Fe(C4H14N3)(OH)(H2O)3³⁺ (aq), octahedral, sextet, ligand bound by 2 amine N, protonated at amine N; ligand, in any protonation state: diethylenetriamine by B3LYP-D4/C-PCM with no outer waters -> shortest bond length from Fe to the ligand's amine N 2.163 Å, longest bond length from Fe to the ligand's amine N 2.199 Å, bond length from Fe to hydroxide 1.868 Å, shortest bond length from Fe to water 2.100 Å, longest bond length from Fe to water 2.131 Å